formula, space group, theory, calculated electronic band gap [eV], experimental value
LaAlO3, Imma, HSE06@PBE, 5.47, "LaAlO3 (perovskite, R-3c): band gap 5.6 eV"